Calculated properties

r²SCAN+rVV10 run on NbSeSCl2 [P-1] finished: normalized first moment of the occupied Cl 3p projected density of states about the VBM = -3.59 eV
r²SCAN+rVV10 run on rubidium cerium silver sulfide Rb2CeAg2S4 [C2/m] finished: normalized first moment of the occupied Ce 4f projected density of states about the VBM = -1.14 eV, S 3p electron count per atom (filled states) = 4.8, normalized first moment of the occupied S 3p projected density of states about the VBM = -2.28 eV
r²SCAN+rVV10 run on barium thallium indium arsenide BaTlInAs2 [C2/m] finished: normalized first moment of the occupied In 5s projected density of states about the VBM = -6.24 eV, In 5p electron count per atom (filled states) = 1.7, As 4s electron count per atom (filled states) = 1.6, normalized first moment of the occupied As 4s projected density of states about the VBM = -10.37 eV, As 4p electron count per atom (filled states) = 4.0, normalized first moment of the occupied As 4p projected density of states about the VBM = -2.36 eV
r²SCAN+rVV10 run on GeVSe3 [P-1] finished: normalized first moment of the occupied Se 4p projected density of states about the VBM = -2.67 eV